The etch step (*Si)2(*SiH)SiF + HF(g) → (*Si)(*SiH)SiF2 + *SiH (HF breaking the Si-Si back bond; biaxially strained by -2%) on H-terminated Si(100)-(2×1) (one H per dimer atom) (in-plane cell area of 1.14 nm²) was studied in RPBE//r2SCAN+rVV10 (remark: not checked against measurements), where its pre-reaction adsorption energy (negative = favorable) equals -0.04 eV and its E_rxn (product minus isolated reactants) equals -0.28 eV.
The reaction O-SiHCl2* + H2O → O-SiHCl(OH)* + HCl (co-reactant's ligand exchange; following O-H* + SiHCl3 → O-SiHCl2* + HCl; the grafted Si is bonded to one O of the surface) on α-cristobalite SiO2(101) with 4.9 single silanols per nm² (1.63 nm² cell) was studied in rev-vdW-DF2//r2SCAN+rVV10 (remark: not checked against measurements), where its adsorption energy prior to reaction, negative for binding equals -0.63 eV, its energy change on going from the separated reactants to the separated products equals -0.36 eV, its reaction energy from separated reactants to adsorbed products, before desorption equals -0.69 eV and its product desorption energy equals 0.33 eV.
The etch step PF3(g) → F (on 1 Ge) + PF2 (on 1 Ge) (PF3 breaking its P-F bond) on adsorbate-free Ge(100)-p(2×2) with tilted Ge–Ge dimers (in-plane cell area of 1.28 nm²) was studied in RPBE//r2SCAN+rVV10 (remark: not checked against measurements), where its pre-reaction adsorption energy (negative = favorable) equals -0.04 eV and its E_rxn (product minus isolated reactants) equals -0.06 eV.
Within RPBE//r2SCAN+rVV10, the reaction C2H2(g) → C2H2* (addition to dangling bonds; one C atom bonds to each site) at two top atoms that surface each other across a trough (bare Ge and bare Ge) on H-terminated Si(110) except at the reaction site (surface supercell of 1.25 nm²) (remark: not checked against measurements) is found to have an adsorption energy prior to reaction, negative for binding of 0.09 eV and an energy change on going from the separated reactants to the product of -1.46 eV.
The etch step (*N)2(*NH)Si(OH) + HF(g) → (*N)2(*NH)SiF + H2O(g) (HF replacing OH) on β-Si3N4(0001) with NH2 and NH coverages of 6.0 and 6.0 nm⁻² (in-plane cell area of 1.50 nm²) was studied in HSE06-D3(BJ)//r2SCAN+rVV10 (remark: not checked against measurements), where its pre-reaction adsorption energy (negative = favorable) equals -0.67 eV, its ΣE(isolated products) − ΣE(isolated reactants) equals -0.21 eV, its reaction energy from separated reactants to adsorbed products equals -0.69 eV and its desorption energy of the gas-phase product equals 0.48 eV.